Task: estimate the HSE result for VNi₂Ge (space group P2₁/m).
Answer: calculated band-gap energy 0.00 eV

Task: estimate the vdW-DF-C09 result for a (101̄0)-oriented Ti₃TaSn₂ surface (space group P3̄m1) (4.0 Å film).
Answer: electronic density of states near the Fermi level (within about 0.2 eV) 1.615 states/eV per atom

Task: estimate the MACE-MPA-0 (machine-learned potential) result for a neutral niobium vacancy in TiNb₂Ge₂ (space group P4/mbm) (30-atom cell, from the pure elements).
Answer: defect formation energy 1.76 eV

Task: estimate the HSE result for a (112̄0)-oriented PtPd₂Au surface (space group C2/m) (6.9 Å film).
Answer: calculated band-gap energy 0.00 eV

Task: estimate the r²SCAN result for Zn₅SSe₂Te₂ (space group Cm).
Answer: calculated largest eigenvalue gap in the neighborhood of the Fermi level 1.547 eV and calculated E_gap (HOMO-LUMO) 1.547 eV

Task: estimate the HISS result for P substituting for O (5-fold site) in Ba2LaNbO6 (space group C2/m) (1 in 24).
Answer: calculated E_gap (HOMO-LUMO) 1.912 eV, net spin magnetic moment per cell 1 μB and maximum spin magnetic moment on a single atom 0.526 μB

Q: What does r²SCAN give for Au₃Ag₂In₂ (space group C2/m) (remark: doubtful: it includes the strain energy of another functional's geometry)?
A: The E_form is -0.10 eV/atom.

Q: What does r2SCAN+D3(BJ) give for neutral interstitial silver in SrAg₄Ge₂ (space group P2/m) (28-atom cell)?
A: The electronic density of states near the Fermi level (within about 0.4 eV) is 0.302 states/eV per atom.